Formula & Symmetry & Method & Result \\
\hline
Co3O2(BO3) & No. 55 & r2SCAN+U & degree of spin polarisation of a current flowing in the best direction 0.0 %; max. AM spin splitting 0.00 eV; average altermagnetic spin splitting 0.000 eV; energy gain of the most stable altermagnetic configuration over the lowest non-altermagnetic one -12.3 meV per magnetic atom \\
BiTiRuO6 & P312 & r²SCAN & degree of spin polarisation of a current flowing in the best direction 0.0 %; max. AM spin splitting 0.00 eV; average altermagnetic spin splitting 0.000 eV \\
BaMnS2 & Cmcm & r2SCAN+rVV10 & degree of spin polarisation of a current flowing in the best direction 0.0 %; max. AM spin splitting 0.00 eV; average altermagnetic spin splitting 0.000 eV; energy gain of the most stable altermagnetic configuration over the lowest non-altermagnetic one -65.3 meV per magnetic atom \\
Mn2N & No. 136 & r²SCAN & degree of spin polarisation of a current flowing in the best direction 0.0 %; max. AM spin splitting 0.00 eV; average altermagnetic spin splitting 0.000 eV; energy gain of the most stable altermagnetic configuration over the lowest non-altermagnetic one -57.5 meV per magnetic atom \\
spinel Fe2GeO4 & - & r2SCAN+U & degree of spin polarisation of a current flowing in the best direction 0.0 %; max. AM spin splitting 0.00 eV; average altermagnetic spin splitting 0.000 eV; energy gain of the most stable altermagnetic configuration over the lowest non-altermagnetic one -5.5 meV per magnetic atom \\
Cu3MnS4 & P-43m & r²SCAN & degree of spin polarisation of a current flowing in the best direction 0.0 %; max. AM spin splitting 0.00 eV; average altermagnetic spin splitting 0.000 eV \\
BaCu3V2O8(OH)2 & No. 12 & r²SCAN & degree of spin polarisation of a current flowing in the best direction 0.0 %; max. AM spin splitting 0.00 eV; average altermagnetic spin splitting 0.000 eV \\
CuNi(SeO3)2 & No. 14 & r2SCAN+U & degree of spin polarisation of a current flowing in the best direction 0.0 %; max. AM spin splitting 0.00 eV; average altermagnetic spin splitting 0.000 eV; energy gain of the most stable altermagnetic configuration over the lowest non-altermagnetic one -4.5 meV per magnetic atom \\
Na4Mn2O5 & No. 70 & r²SCAN & degree of spin polarisation of a current flowing in the best direction 0.0 %; max. AM spin splitting 0.00 eV; average altermagnetic spin splitting 0.000 eV; energy gain of the most stable altermagnetic configuration over the lowest non-altermagnetic one -0.1 meV per magnetic atom \\
Sr2MnRuO6 & No. 87 & r²SCAN & degree of spin polarisation of a current flowing in the best direction 0.0 %; max. AM spin splitting 0.00 eV; average altermagnetic spin splitting 0.000 eV \\
V2BO4 & Fd-3m & r2SCAN+U & degree of spin polarisation of a current flowing in the best direction 67 %; max. AM spin splitting 1.55 eV; average altermagnetic spin splitting 0.066 eV; energy gain of the most stable altermagnetic configuration over the lowest non-altermagnetic one 99.2 meV per magnetic atom \\
LiMn2F6 & No. 102 & r2SCAN+U & degree of spin polarisation of a current flowing in the best direction 0.0 %; max. AM spin splitting 0.00 eV; average altermagnetic spin splitting 0.000 eV; energy gain of the most stable altermagnetic configuration over the lowest non-altermagnetic one -22.7 meV per magnetic atom \\
NiFeO2 & No. 141 & r2SCAN+U & degree of spin polarisation of a current flowing in the best direction 0.0 %; max. AM spin splitting 0.00 eV; average altermagnetic spin splitting 0.000 eV; energy gain of the most stable altermagnetic configuration over the lowest non-altermagnetic one -82.1 meV per magnetic atom \\
VPO4·H2O & C2/c & r2SCAN+rVV10 & degree of spin polarisation of a current flowing in the best direction 0.0 %; max. AM spin splitting 0.00 eV; average altermagnetic spin splitting 0.000 eV; energy gain of the most stable altermagnetic configuration over the lowest non-altermagnetic one -2.8 meV per magnetic atom \\
ZnFeCrO4 & No. 115 & r²SCAN & degree of spin polarisation of a current flowing in the best direction 0.0 %; max. AM spin splitting 0.00 eV; average altermagnetic spin splitting 0.000 eV; energy gain of the most stable altermagnetic configuration over the lowest non-altermagnetic one -3.5 meV per magnetic atom \\
Cs2VS3 & No. 63 & r2SCAN+rVV10 & degree of spin polarisation of a current flowing in the best direction 0.0 %; max. AM spin splitting 0.00 eV; average altermagnetic spin splitting 0.000 eV \\